With the mean of r2SCAN and BEEF-vdW, we obtain for O/Pt(1 ML)/Ru(0001) (30 L O<sub>2</sub> dosed at 400 K) a differential E<sub>ads</sub>(O) at final coverage of -0.37 eV and an average adsorption energy per O atom of -0.31 eV.